First-principles data

| Formula | Space group | Case | Functional | Remark | Result |
|---|---|---|---|---|---|
| pair of neutral Na and Al atoms in vacuum | - | state: lowest found, energy reference: free atoms | scalar-relativistic Hartree-Fock | not checked against measurements | interaction energy (0.1 Å apart) 10706.8 eV; interaction energy (0.125 Å apart) 7525.3 eV; interaction energy (0.15 Å apart) 5567.8 eV; interaction energy (0.2 Å apart) 3331.4 eV; interaction energy (0.25 Å apart) 2116.4 eV; interaction energy (0.3 Å apart) 1401.8 eV |
| non-crystalline In–Ga–Zn oxide with [In]:[Ga]:[Zn] = 3:2:1 | - | O atom (neighbours Ga at 1.86 Å (which has 3 O), Zn at 1.98 Å (4 O), In at 2.21 Å (6 O), In at 2.23 Å (6 O); 3.27 Å from the defect) at an O vacancy (charge +1; the missing O was bonded to 3 In and 1 Ga; nearest metals Ga at 1.8 Å, In at 2.3 Å, In at 2.6 Å, In at 2.7 Å and In at 3.7 Å) | r2SCAN | not checked against measurements; a learned potential made the glass; this form is never the stable one in HSE06 | isotropic ¹⁷O hyperfine coupling -31.9 MHz; principal ¹⁷O hyperfine value (smallest in size) -24.8 MHz; principal ¹⁷O hyperfine value (middle in size) -25.0 MHz; principal ¹⁷O hyperfine value (largest in size) -45.9 MHz |
| the reaction AlH3(N(CH3)3)* → AlH3* + N(CH3)3* on Ir(111) precovered with 11.6 F per nm² | - | 1.03 nm² cell | optB88-vdW//rev-vdW-DF2 | the same calculation in rev-vdW-DF2 missed its lab check on clean surfaces' barriers; it may split as it lands; only an estimate, as no saddle converged | activation barrier from the adsorbed reactant 2.96 eV |
| non-crystalline In–Ga–Zn oxide with [In]:[Ga]:[Zn] = 3:1:2 | - | Ga atom (neighbours O at 1.87, 1.88, 1.91 and 2.08 Å; H at 1.77 Å; nearest metal In at 3.11 Å; 1.77 Å from the defect) at interstitial H (charge -1; as H on metal; nearest metals Ga at 1.8 Å, In at 1.8 Å, Zn at 2.9 Å, In at 3.0 Å and In at 3.3 Å) | r2SCAN | such values missed their lab check; a learned potential made the glass; usually not the lowest form at this charge | quadrupole coupling C_Q of ⁷¹Ga 18.8 MHz; field-gradient asymmetry η 0.28 |
| zb-GaN:Ca,Zr with Ca on 8.33% and Zr on 8.33% of cation sites | - | fully relaxed, single Ga₄₀Ca₄Zr₄N₄₈ SQS | r2SCAN+rVV10 | - | mean Bader charge of Ga 1.63 e; mean Bader charge of Zr 2.27 e; mean Bader charge of Ca 1.45 e; mean Bader charge of N -1.67 e |
| bixbyite In2O3 | Ia-3 | F on O's site next to N on O's site, charge 0 | r2SCAN | such values missed their lab check | initial-state O 1s binding-energy shift from the perfect crystal (one atom 4.0 Å from the defect's centre) 0.23 eV; initial-state O 1s binding-energy shift from the perfect crystal (one atom 4.3 Å from the defect's centre) -0.14 eV |
| NH₂/NH-terminated β-Si₃N₄(0001) (6.0 and 6.0 nm⁻², respectively) | - | etch step (*N)SiF3 + H2O(g) + H2O(g) → *NH + H2O(g) + SiF3(OH)(g) (H2O breaking the last Si-N back bond, with a second H2O as the proton's relay; once the site has reacted with 2 HF; the site also has a dative bond), 1.50 nm² surface cell | RPBE//r2SCAN+rVV10 | not checked against measurements; other bonds change too; the by-product is still bonded; the reference surface relaxed to a lower form | reaction energy (from the separated reactants to the adsorbed products, before desorption) -0.83 eV; desorption energy of both gaseous products 0.14 eV |
| gaseous MeOCH2CH2OMe | - | name: 1,2-dimethoxyethane | CCSD(T)//ωB97X-D3(BJ) | - | vertical ionization energy 10.02 eV; adiabatic ionization energy 9.05 eV |
| V_O with added F near the a-HfO₂/a-InGaZnO₄ interface | - | at a depth of 1.1 Å in amorphous HfO₂ from interface 1 | HISS | one site in one model; shallow levels aren't counted; includes a wider rearrangement of the stack | stable charge across the gap of amorphous InGaZnO4 1 e |
| the fcc Au(111) / fcc Ir(111) junction | - | listed from the bottom up, matched at 12:13 surface cells, strained by up to 1.5%, each crystal's close-packed rows turned from the last one's by 16° | r2SCAN | an idealized interface | net Bader charge per area of the lower Au -0.5 e/nm²; net Bader charge per area of the upper Ir 0.5 e/nm² |
| HF₂⁻-induced Si–Si cleavage of SiH₂(OH)-SiH₂SiH₃ in water (cluster model for Si) | - | plus 3 explicit H2O, etchant conc. 1 M, proceeding associatively | ωB97M-V/C-PCM//B3LYP-D4 | this method missed its lab check; the change with temperature is unreliable | log10 of the Eyring rate per bond in s⁻¹ (80 °C, 1 mol/L of etchant) 3.5 |
| tetragonal (P42/nmc) Hf0.5Zr0.5O2 with Dy on 18.8% of the cation sites and compensating vacancies on 4.69% of the O sites | - | stress-free, one quasi-random Hf13Zr13Dy6O61 cell | r2SCAN+rVV10 | the tetragonal cell is distorted, and is tetragonal only on average; nearer to cubic than to tetragonal | effective coordination number of Dy 7.3; mean bond length of Dy 2.333 Å; effective coordination number of Hf 6.8; mean bond length of Hf 2.136 Å; effective coordination number of Zr 6.8; mean bond length of Zr 2.157 Å |